First-principles data

Compound & Space group & System & Functional & Remark & Result \\
\hline
the gas-phase dissociation BHCl⁺ → BH⁺ + Cl & - & - & ωB97M-V//ωB97X-D3(BJ) & not checked against measurements & reaction energy for dissociation at 0 K 6.71 eV \\
amorphous phase of As2Se3 & - & reaction As-Se + H2O → As-OH + H-Se of one molecule with one As-Se bond, one scissile bond of 2.52 Å selected for a low-lying transition state, with 3 Se around the target As and 2 As around the leaving Se, whose other bond is at 87° to it & r2SCAN+rVV10 & this method missed its lab check on reaction energies; a learned potential made the glass; includes a lasting rearrangement of the glass & product-state energy with the free molecule plus empty glass as the zero of energy (negative = more stable) 0.23 eV \\
amorphous In-Ga-O with In:Ga = 2:1 & - & O atom (bonded to 3 In at 2.07 to 2.10 Å), pristine, quenched model 2 & LAK on r2SCAN geometries & such values missed their lab check; a learned potential made the glass & ¹⁷O quadrupole coupling constant (C_Q) 2.87 MHz \\
CdTe & F-43m & slip by 1/6[11-2] on (111), in the glide set, under 2% tensile biaxial strain in the plane & PBEsol on r2SCAN geometries & not checked against measurements & unstable stacking fault energy γ_usf with relaxation only normal to the slip plane 499 mJ/m²; GSFE at full slip (normal relaxation only) 15.5 mJ/m² \\
amorphous InGaZnO4 of low density (5.53 g/cm³) & - & Zn atom (bonded to 4 O; 4.00 Å from the defect) at an O vacancy (charge +2; the missing O was bonded to 2 In and 1 Zn; nearest metals In at 2.2 Å, In at 2.4 Å, Zn at 2.6 Å, Zn at 3.7 Å and Zn at 3.7 Å) & LAK on r2SCAN geometries & such values missed their lab check; a learned potential made the glass & ⁶⁷Zn quadrupole coupling constant (C_Q) 28.2 MHz \\
alpha-Al2O3 & R-3c & interstitial Rh, net spin 1 μB at charge +2 and 2 μB at charge +1 & HISS & such values missed their lab check & PL FWHM (0 K, electron capture, initial charge +2) 0.91 eV \\
InN & P63mc & S on N's site at the I1 stacking fault on (0001), charge +1 & PBEsol on r2SCAN geometries & not checked against measurements & dopant segregation energy at the site closest to the fault plane, taken from the side of the polar fault with the lower dopant energy, negative values meaning segregation is favored 0.023 eV; dopant segregation energy at the most favorable site near the fault, taken from the side of the polar fault with the lower dopant energy, negative values meaning segregation is favored -0.019 eV \\
thermal ALD of TiAl on Al-terminated γ-TiAl(110) from Ti(N(CH3)2)3Cp, then Al(CH3)3 & - & doses: 10 Pa for 2 s then 100 Pa for 10 s, with 5 s purges & a mean-field microkinetic model on RPBE//rev-vdW-DF2 (worse than guessing on published processes) & this model missed its lab check; the model has no sink for the precursor's carbon, so any that stays limits growth; no growth of TiAl, with solid C favoured; that may be false, as this functional puts deposition too far uphill; the co-reactant alone keeps depositing its own metal; not yet steady & net GPC (Al, 300 °C) 0.32 atoms/nm²; net GPC (Ti, 300 °C) 0.00 atoms/nm² \\
clean C54-TiSi2(001) with adsorbed Cl2 & - & coverage 0.64 per nm², reacted: split into 2 × Cl (on Ti), 1 Cl-Cl bond opened & r2SCAN+rVV10 & not checked against measurements; the thin slab distorts; the surface is metastable, as it has a lower form & reactive chemisorption energy, gas-phase reference (negative = exothermic) -6.03 eV \\
HF* + * → F* + H* on Mo(321), with * a surface site & - & - & rev-vdW-DF2 & not checked against measurements & surface reaction energy ΔE, each adsorbate in its own cell -2.13 eV \\
diamond cubic silicon & No. 227 & Ge interstitial defect (Ge_i), charge +2, atom: Ge with 10 Si at 2.50 to 2.79 Å, part of the defect & r2SCAN ΔSCF & such values missed their lab check; one k-point can split like atoms by about 0.3 eV & Ge 2p core-level shift with respect to Ge_Si in the 0 charge state 1.71 eV; Ge 2p initial-state CLS vs. Ge_Si (q = 0) 1.72 eV; Ge 2p XPS shift due to final-state effects (referenced to germanium substituting for silicon in the 0 charge state) -0.01 eV \\
α-cristobalite SiO2(101) with 4.9 single silanols per nm² & - & Cl atom (in Cl3Zr; bonded to Zr; accepting an H bond from O; one of 3 alike) of the adsorbed product of the step O-SiMe3* + ZrCl4 → O-ZrCl3* + SiMe3Cl (earlier: SiMe3(NMe2) binds at O-H and loses NMe2 as HNMe2), coverage 0.61 per nm² & r2SCAN ΔSCF on r2SCAN+rVV10 geometries & its lab check passed, but had no case like this; the product may have lower forms & Cl 2p3/2 XPS peak position on a binding-energy scale zeroed at the adsorbate-free surface's vacuum level and calibrated with one measured line 204.75 eV \\
clean W(110) surface & - & tetrakis(dimethylamido)hafnium adsorbed on a full inhibitor layer of 1,2-ethanedithiol (bound by ethanedithiol → C2H4* + 2 S* + H2; 2.0 per nm²), 1.48 nm² supercell & rev-vdW-DF2//r2SCAN+rVV10 & not checked against measurements; the inhibitors move aside, over an unknown barrier & molecular adsorption energy, E(surface + molecule) − E(surface) − E(molecule) -0.85 eV \\
LiNbO3-type lithium tantalate & - & Mo interstitial defect (Mo_i) & HSE06 hybrid DFT & the guest may have taken a host atom's site & distance between Mo and its nearest neighbor O in the +6 charge state 1.80 angstrom; distance between Mo and its nearest neighbor O in the +5 charge state 1.81 angstrom; distance between Mo and its nearest neighbor O in the +4 charge state 1.94 angstrom; distance between Mo and its nearest neighbor O in the +3 charge state 2.09 angstrom; distance between Mo and its nearest neighbor O in the +2 charge state 2.12 angstrom \\
gas-phase reaction Mo(acac)3 → Mo(CH3C(O)CHC(CH2)O)(acac)2 + H & - & acac: acetylacetonate & optB88-vdW//PBE0-D3(BJ) & not checked against measurements & molar enthalpy of reaction at 298 K 304.9 kJ/mol \\
hexagonal ruthenium metal & No. 194 & O trapped at a vacancy, O coordinated by 3 Ru & r2SCAN meta-GGA & - & QTAIM atomic charge q(O) -0.87 e; Bader atomic volume of oxygen 9.0 Å³ \\
Ru solute at the fcc Cu Σ5 (001) twist boundary & - & on Cu sites, solute coverage 3.13 atoms/nm² & GGA-PBEsol & the functionals differ on the solute's moment & Ru dopant magnetic moment 0.00 Bohr magnetons \\
decomposition step of surface-bound cyclic C(CCH)CHCHCHCH to cyclic C(CCH)CCHCHCH plus adsorbed H on Al/Ir-terminated IrAl(110) & - & - & optB88-vdW//rev-vdW-DF2 & the same calculation in rev-vdW-DF2 missed its lab check & activation barrier relative to the adsorbed reactant 0.62 eV \\
gaseous SnH3(SiH3) & - & - & PBE0-D3(BJ) & - & μ 0.25 D; E(HOMO) -8.00 eV; calculated ΔE_HOMO-LUMO 7.64 eV; E_ZPVE 116.2 kJ/mol; S⦵(298 K) 306 J/(mol K); strongest IR band position (harmonic) 1934 cm⁻¹ \\
clean Rh(111) surface & - & N atom (in C2H6NSi; bonded to 2 C and Si) of reacted SiH3(NMe2) (split into C2H6NSi (on Rh) and 3 × H (on Rh)), surface coverage 1.01 nm⁻² & RPBE ΔSCF on r2SCAN+rVV10 geometries & its lab check passed, but had no case like this; other products may be lower & BE(N 1s) relative to the Fermi edge with single-line experimental calibration 398.37 eV \\
amorphous In-Zn-O with In:Zn = 1:3 & - & Zn atom (bonded to 4 O; 3.12 Å from the defect) at interstitial H (charge +1; as a hydroxyl; nearest metals Zn at 2.3 Å, Zn at 2.4 Å, Zn at 2.4 Å, Zn at 2.6 Å and Zn at 2.6 Å) & r2SCAN meta-GGA & such values missed their lab check; a learned potential made the glass & ⁶⁷Zn quadrupole coupling constant (C_Q) -19.5 MHz; electric field gradient asymmetry parameter 0.71 \\
electron-induced ion-pair dissociation of gaseous Rh(SiH3)(CO)3 into SiH3⁺ and Rh(CO)3⁻ & - & - & ωB97M-V//ωB97X-D3(BJ) & not checked against measurements & thermochemical threshold at 0 K 8.73 eV \\
dissociative electron attachment to gas-phase TaOF2 yielding TaF2⁻ + O & - & - & B2GP-PLYP-D3(BJ)//ωB97X-D3(BJ) & not checked against measurements; a ground state's spin is unsure & thermochemical threshold at 0 K 6.76 eV \\
gas-phase reaction Hf(NMe2)3(NEt2) → Hf(NHEt)(NMe2)3 + C2H4 & - & - & ωB97M-V//PBE0-D3(BJ) & not checked against measurements & reaction enthalpy change, ΔH_rxn (298 K) 81.5 kJ/mol; ΔrG (298 K, 1 bar) 28 kJ/mol; ΔrG (500 K, 1 bar) -8 kJ/mol; ΔrG (700 K, 1 bar) -44 kJ/mol \\